According to r2SCAN ΔSCF on r2SCAN+rVV10 geometries, an Al atom (in C2H6Al; bonded to 2 C, and to 3 Mo of the surface) of the adsorbed product of the step AlMe3 → AlMe2* + Me* on adsorbate-free Mo (110) facet (adsorbed at an areal density of 0.89/nm²) (remark: its lab check passed, but had no case like this; its calibration, in a metal, may not carry over; the product may have lower forms) has an Al 2p3/2 core-level binding energy (CLBE, Fermi-level reference, aligned to one measured peak) of 72.19 eV.
At the HSE06 ΔSCF on r2SCAN+rVV10 geometries level, a surface Al atom (bonded to 3 N, and to O of the adsorbate; 0.1 Å above the adsorbate-free surface's top heavy atom) beside reacted MeOH (split into CH3O (on Al) and H (on N)) on bare AlN(10-10) (coverage 1.08 per nm²) (remark: its lab check passed, but had no case like this; its calibration, in a metal, may not carry over; other products may be lower) shows an Al 2p3/2 binding energy (referenced to the vacuum level of the adsorbate-free surface, calibrated to one measured line) of 77.74 eV.
According to RPBE ΔSCF on r2SCAN+rVV10 geometries, a surface Al atom (bonded to 6 Ni and 4 Al, and to F of the adsorbate; 0.1 Å above the adsorbate-free surface's top heavy atom; one of 2 alike) beside reacted XeF2 (split into Xe (with no bond to the surface) and 2 × F (on Al)) on clean NiAl(110) (adsorbed at an areal density of 1.08/nm²) (remark: its lab check passed, but had no case like this; its calibration, in a metal, may not carry over; other products may be lower) has an Al 2p3/2 core-level binding energy (CLBE, Fermi-level reference, aligned to one measured peak) of 72.96 eV.
At the RPBE ΔSCF on r2SCAN+rVV10 geometries level, an Al atom (in C4H10Al; bonded to 2 C, and to 2 Ni of the surface) of reacted AlEt3 (split into C4H10Al (on Ni) and C2H5 (on Si)) on bare (010) surface of NiSi (space group Pnma, b < a and b < c) (adsorbed at an areal density of 0.89/nm²) (remark: its lab check passed, but had no case like this; the thin slab distorts; the surface is metastable, as it has a lower form; its calibration, in a metal, may not carry over; other products may be lower) shows an Al 2p3/2 core-level binding energy (CLBE, Fermi-level reference, aligned to one measured peak) of 72.83 eV.
According to PBEsol ΔSCF on r2SCAN+rVV10 geometries, a surface Al atom (bonded to 3 O, and to Cl of the adsorbate; 0.6 Å above the adsorbate-free surface's top heavy atom; one of 2 alike) beside reacted SiH2Cl2 (split into SiH2 (on O) and 2 × Cl (on Al)) on pristine α-Al2O3(0001) (adsorbed at an areal density of 0.73/nm²) (remark: its lab check passed, but had no case like this; its calibration, in a metal, may not carry over; other products may be lower) has an Al 2p3/2 binding energy (referenced to the vacuum level of the adsorbate-free surface, calibrated to one measured line) of 78.32 eV.
According to r2SCAN ΔSCF on r2SCAN+rVV10 geometries, a surface Al atom (bonded to 6 Ru and 3 Al, and to 2 C and Cr of the adsorbate; 0.1 Å below the adsorbate-free surface's top heavy atom) beside reacted Cr(CO)6 (split into C5CrO5 (on Al and Ru) and CO (on Al and Ru)) on bare RuAl(110) (coverage 1.00 per nm²) (remark: its lab check passed, but had no case like this; its calibration, in a metal, may not carry over; other products may be lower) has an Al 2p3/2 core-level binding energy (CLBE, Fermi-level reference, aligned to one measured peak) of 72.29 eV.
At the r2SCAN ΔSCF on r2SCAN+rVV10 geometries level, a surface Al atom (bonded to 9 Al, and to Zn of the adsorbate; 0.1 Å above the adsorbate-free surface's top heavy atom; one of 3 alike) beside reacted ZnEt2 (split into C2H5Zn (on Al) and C2H5 (on Al)) on bare Al(111) (coverage 0.91 per nm²) (remark: its lab check passed, but had no case like this; other products may be lower) shows an Al 2p3/2 core-level binding energy (CLBE, Fermi-level reference, aligned to one measured peak) of 72.50 eV, an Al 2p3/2 core-level shift with respect to the substrate line of -0.15 eV, an initial-state contribution to the Al 2p3/2 core-level shift relative to the substrate peak of -0.10 eV and a screening component of the substrate-referenced aluminum 2p3/2 binding-energy shift of -0.05 eV.
According to HSE06 ΔSCF on r2SCAN+rVV10 geometries, an Al atom (in C2H6Al; bonded to 2 C, and to 2 O of the surface) of reacted AlMe3 (split into C2H6Al (on O and Zn) and CH3 (on In)) on clean amorphous InGaZnO4 surface (adsorbed at an areal density of 0.86/nm²) (remark: its lab check passed, but had no case like this; one small patch, and a learned potential made the glass; its calibration, in a metal, may not carry over; other products may be lower) has an Al 2p3/2 binding energy (referenced to the vacuum level of the adsorbate-free surface, calibrated to one measured line) of 79.35 eV.
At the PBEsol ΔSCF on r2SCAN+rVV10 geometries level, an Al atom (bonded to 3 Cl, and to O of the surface) of intact adsorbed AlCl3 on amorphous SiO2 with 4.1 Si-CH3 groups/nm² (adsorbed at an areal density of 0.69/nm²) (remark: its lab check passed, but had no case like this; one small patch, and a learned potential made the glass; its calibration, in a metal, may not carry over) shows an Al 2p3/2 binding energy (referenced to the vacuum level of the adsorbate-free surface, calibrated to one measured line) of 79.84 eV.
According to HSE06 ΔSCF on r2SCAN+rVV10 geometries, an Al atom (bonded to 3 N, and to N of the surface) of intact adsorbed Al(NMe2)3 on (0001) face of beta-Si3N4 bearing 6.0 NH2 and 6.0 NH species per square nanometre (adsorbed at an areal density of 0.67/nm²) (remark: its lab check passed, but had no case like this; its calibration, in a metal, may not carry over) has an Al 2p3/2 binding energy (referenced to the vacuum level of the adsorbate-free surface, calibrated to one measured line) of 76.56 eV.
At the r2SCAN ΔSCF on r2SCAN+rVV10 geometries level, an Al atom (in C4H10Al; bonded to 2 C, and to Ge of the surface) of reacted AlEt3 (split into C4H10Al (on Ge) and C2H5 (on Si)) on uncovered (100) face of Si0.5Ge0.5, reconstructed into asymmetric dimers with primitive (2×2) periodicity (adsorbed at an areal density of 0.82/nm²) (remark: its lab check passed, but had no case like this; one random arrangement of the alloy; its calibration, in a metal, may not carry over; other products may be lower) shows an Al 2p3/2 binding energy (referenced to the vacuum level of the adsorbate-free surface, calibrated to one measured line) of 77.99 eV.
According to r2SCAN ΔSCF on r2SCAN+rVV10 geometries, an Al atom (bonded to O and 2 C, and to Co of the surface) of intact adsorbed AlMe2(OiPr) on clean Si-Co-Si trilayer-terminated CoSi2(111) (adsorbed at an areal density of 0.91/nm²) (remark: its lab check passed, but had no case like this; its calibration, in a metal, may not carry over; at best metastable, as a reacted form is lower) has an Al 2p3/2 core-level binding energy (CLBE, Fermi-level reference, aligned to one measured peak) of 72.47 eV.